Calculated properties

Within r²SCAN, HfWMo₂SeTe₇ [Pm, No. 6] (remark: doubtful: it includes the strain energy of another functional's geometry) is found to have an energy of mixing from W2Mo2SeTe7 and Hf2Mo2SeTe7 in the Pm structure of 13.00 meV/atom.